First-principles data

the intermediate in the aqueous cleavage of the Si-C bond of Si(OH)3-CH3 (a cluster model of a low-k organosilicate) by F⁻ with NH4⁺, 3 further explicit waters, etchant at 1 mol/L, its parts already together, associative path; at this point: adduct
functional: ωB97M-V/SMD//B3LYP-D4
Wiberg bond index (WBI) for the Si-C bond to the departing group: 0.76
IAO-derived charge of the silicon center: 1.81 e
IAO partial charge of the leaving carbon atom: -0.93 e
Wiberg index of the Si–F bond just formed: 0.38

gas-phase reaction GeH3F → GeH2 + HF
functional: transition-state theory on CCSD(T)//PBE0-D3(BJ)
remark: not checked against measurements
log10(k∞/s⁻¹) at 200 °C: -14.8
log10(k∞/s⁻¹) at 300 °C: -9.7
log10(k∞/s⁻¹) at 400 °C: -6.2